Calculated properties

r2SCAN run on L10 CoPt in P4/mmm, Ag substituting for Co, 1 in 16 finished: density of electronic states g(E) within roughly 0.4 eV on either side of the Fermi level = 0.777 states/eV per atom, spin polarisation near the Fermi level = -62.17 %, total spin moment per cell = 37.22 μ_B, highest spin magnetic moment among all atomic sites = 2.211 μ_B
PBEsol run on SrPtAl2Si in I4mm, neutral native Sr interstitial (Sr_i), supercell of 25 atoms finished: density of electronic states g(E) within roughly 0.4 eV on either side of the Fermi level = 0.339 states/eV per atom
r2SCAN run on ZrRhSn in P-62c, Pb substituting for Sn, 1 in 12 finished: density of electronic states g(E) within roughly 0.4 eV on either side of the Fermi level = 0.360 states/eV per atom
HSE06 run on Mg14GaSn in P4/mmm, neutral Ga on the Mg site (Ga_Mg) (site 4 of 5), supercell of 32 atoms finished: density of electronic states g(E) within roughly 0.4 eV on either side of the Fermi level = 0.365 states/eV per atom
r2SCAN run on D022 NbPd3 in I4/mmm, vanadium-for-Nb substitution, 1 out of 9 finished: density of electronic states g(E) within roughly 0.4 eV on either side of the Fermi level = 0.486 states/eV per atom, spin polarisation near the Fermi level = 9.06 %, total spin moment per cell = 1.918 μ_B, highest spin magnetic moment among all atomic sites = 2.042 μ_B
r2SCAN+SOC run on Sc2HfPd3Ge3 in Amm2, neutral Ge monovacancy (V_Ge) (next to 2 Hf, 3 Pd and 4 Sc), supercell of 36 atoms finished: density of electronic states g(E) within roughly 0.4 eV on either side of the Fermi level = 0.518 states/eV per atom
BEEF-vdW run on MnFeGa in I4mm (remark: doubtful) finished: density of electronic states g(E) within roughly 0.4 eV on either side of the Fermi level = 0.866 states/eV per atom, spin polarisation near the Fermi level = 15.05 %, highest spin magnetic moment among all atomic sites = 1.083 μ_B
vdW-DF-cx run on La3Au3Zn8 in P-1, neutral Zn on the La site (Zn_La) (17-fold site), supercell of 28 atoms finished: density of electronic states g(E) within roughly 0.4 eV on either side of the Fermi level = 0.489 states/eV per atom
EV93 run on Sc2Fe3Ir in R-3m, Mn-for-Fe substitution (Mn_Fe), 1 out of 12 finished: density of electronic states g(E) within roughly 0.4 eV on either side of the Fermi level = 0.757 states/eV per atom, spin polarisation near the Fermi level = -5.33 %, total spin moment per cell = 21.74 μ_B, highest spin magnetic moment among all atomic sites = 2.152 μ_B
HSE06 run on TaNbGe in Pnma finished: density of electronic states g(E) within roughly 0.4 eV on either side of the Fermi level = 0.296 states/eV per atom
HSEsol run on triiron silicide in Fm-3m, As-for-Fe substitution (As_Fe) (next to 4 Fe and 4 Si), 1 out of 24 finished: density of electronic states g(E) within roughly 0.4 eV on either side of the Fermi level = 0.280 states/eV per atom, spin polarisation near the Fermi level = -22.08 %, total spin moment per cell = 58.46 μ_B, highest spin magnetic moment among all atomic sites = 3.026 μ_B
LDA run on gold in C2/m, substitutional Cu (Cu_Au) (site 2 of 2), 1 out of 27 (remark: doubtful) finished: density of electronic states g(E) within roughly 0.4 eV on either side of the Fermi level = 0.249 states/eV per atom
r2SCAN+D3(BJ) run on MoCu3Se4 in P-43m finished: density of electronic states g(E) within roughly 0.4 eV on either side of the Fermi level = 0.743 states/eV per atom
SOGGA run on Sn2Ge3 in Cm finished: density of electronic states g(E) within roughly 0.4 eV on either side of the Fermi level = 0.076 states/eV per atom
r2SCAN+SOC run on Ti2Mo4Si5 in C2/c finished: density of electronic states g(E) within roughly 0.4 eV on either side of the Fermi level = 0.583 states/eV per atom
r2SCAN run on ScHfCu in I4mm, neutral Cu monovacancy (V_Cu), supercell of 27 atoms finished: density of electronic states g(E) within roughly 0.4 eV on either side of the Fermi level = 1.144 states/eV per atom
PBEsol run on MgMo2O5 in Cmcm (remark: doubtful: the cell's symmetry or starting geometry may have kept it from a lower structure) finished: density of electronic states g(E) within roughly 0.4 eV on either side of the Fermi level = 0.451 states/eV per atom
HSE06 run on Ti3ZnCN in P-3m1, Se-for-C substitution (Se_C), 1 out of 8 finished: density of electronic states g(E) within roughly 0.4 eV on either side of the Fermi level = 0.294 states/eV per atom
LDA run on Mo2AlC in R3m, B-for-C substitution (B_C), B doping level: 25% finished: density of electronic states g(E) within roughly 0.4 eV on either side of the Fermi level = 0.553 states/eV per atom
HSE06 run on Ta4Cr3C7 in R3 finished: density of electronic states g(E) within roughly 0.4 eV on either side of the Fermi level = 0.114 states/eV per atom, spin polarisation near the Fermi level = -52.97 %, highest spin magnetic moment among all atomic sites = 2.562 μ_B
r2SCAN+SOC run on Ti3VMo4Pd4 in I4mm finished: density of electronic states g(E) within roughly 0.4 eV on either side of the Fermi level = 0.621 states/eV per atom, ΔH_mix relative to VMoPd (P4/nmm) and TiMoPd (P4/nmm) = -3.213 meV atom⁻¹
HISS run on TaWS3Se in P1 finished: density of electronic states g(E) within roughly 0.4 eV on either side of the Fermi level = 0.274 states/eV per atom
r2SCAN run on HfPo in P6_3/mmc, neutral Hf monovacancy (V_Hf), supercell of 36 atoms finished: density of electronic states g(E) within roughly 0.4 eV on either side of the Fermi level = 0.493 states/eV per atom
r2SCAN run on TiTaMoRu in F-43m, Bi-for-Ta substitution (Bi_Ta), 1 out of 8 finished: density of electronic states g(E) within roughly 0.4 eV on either side of the Fermi level = 0.721 states/eV per atom